Calculated properties

- Al2InGaO6 (space group P-6m2): DFT-PBE electron effective mass 0.25 m₀
- Cu2ScGaO4 (space group Imm2): DFT-PBEsol electron effective mass 0.61 m₀
- SnSi2O6 (space group C2), +2% uniaxial strain along [001], other dimensions held: rev-vdW-DF2 electron effective mass 0.56 m₀
- ScGaSi2O7 (space group C2): DFT-PBE electron effective mass 0.66 m₀
- Sn2Si3C5 (space group R3m): TPSS electron effective mass 0.32 m₀
- BiPF10 (space group P-1), (010) plane strained biaxially by +1%: PBE+D3(BJ) electron effective mass 1.82 m₀
- CuPt-ordered Ga2PAs (space group R3m): DFT-PBE electron effective mass 0.06 m₀
- HfWO5 (space group I4mm), at 6 GPa: DFT-PBE electron effective mass 0.45 m₀
- Lu3NbO7 (space group Cmcm): DFT-PBE (remark: doubtful) electron effective mass 1.71 m₀
- cubic double perovskite Ba2CaMoO6, (001) plane strained biaxially by +3%: DFT-PBE electron effective mass 0.94 m₀
- K2ClBr (space group R-3m), +0.5% biaxial strain in the (0001) plane: r2SCAN+D3(BJ) electron effective mass 0.41 m₀
- Mg2ZnHgSTe3 (space group Pmm2), +1% biaxial strain in the (001) plane: DFT-PBEsol electron effective mass 0.11 m₀
- In2AlN3 (space group Cmc2_1), (100) plane strained biaxially by -1.6%: PW91 electron effective mass 0.13 m₀
- hexagonal YAlO3: DFT-PBE electron effective mass 0.41 m₀
- Ba2TiSnO6 (space group Amm2), +2.4% strain applied along the [001] axis: PBEsol+U electron effective mass 0.36 m₀
- Li2TaNbO6 (space group Amm2), ε_biax = +4.5% in the (100) plane, all other strains zero: DFT-PBE (remark: doubtful) electron effective mass 3.06 m₀
- LuTaO4 (space group P21): PW91 electron effective mass 1.74 m₀
- B2 TlBr: DFT (LDA) electron effective mass 0.15 m₀ [experimental value: electron mass 0.5 m_e (cubic, polaron)]
- MoWTe4 (space group C2/m), +1.2% uniaxial strain along [010]: rev-vdW-DF2 (remark: doubtful) electron effective mass 0.51 m₀
- YLuSi2O7 (space group C2), [001] axis strained by +1.6%, remaining dimensions unchanged: DFT-PBE electron effective mass 0.49 m₀
- GeSiO4 (space group Pmn2_1): DFT-PBE electron effective mass 0.35 m₀
- BaCaTi2O6 (space group P4/mmm), +0.8% uniaxial strain along [110]: DFT-r2SCAN electron effective mass 0.62 m₀
- zinc-blende AlP (space group F-43m), (001) plane strained biaxially by -1.6%: DFT-r2SCAN electron effective mass 0.32 m₀
- ScInO3 (space group R32), +2% biaxial strain in the (0001) plane: revPBE electron effective mass 0.35 m₀
- ScY2Al3N6 (space group P3m1), on the lattice of ScIn2Al3N6: DFT-PBEsol electron effective mass 1.25 m₀
- TaNO (space group C2/m): DFT-PBEsol electron effective mass 1.12 m₀
- Na2S3 (space group Cmc2_1): DFT-PBE electron effective mass 0.53 m₀
- Sn3Si2GeO12 (space group P2), at 5 GPa: DFT-PBE electron effective mass 0.37 m₀
- Li2TeO3 (space group Cmm2): PBE+D3(BJ) (remark: doubtful) electron effective mass 0.80 m₀
- TiSiC2 (space group P3m1): DFT-r2SCAN (remark: doubtful) electron effective mass 0.84 m₀
- InAlO3 (space group R3c), +4.5% biaxial strain in the (0001) plane: DFT-PBE electron effective mass 0.23 m₀
- Sr2HfTiO6 (space group Pmm2), ε_biax = +3% in the (001) plane, all other strains zero: DFT-r2SCAN electron effective mass 1.63 m₀